According to DFT-r2SCAN, Ru_Hf in baddeleyite-type HfO2 (μ_tot(q = 0) = 2 μB, μ_tot(q = -1) = 1 μB) (remark: such barriers missed their lab check, and real ones can be far lower) has a classical electron trapping barrier from configuration-coordinate potential energy curves, defect charge 0 before capture of 0.83 eV and a non-radiative electron-capture barrier by Marcus theory, starting from charge state 0 of 0.82 eV.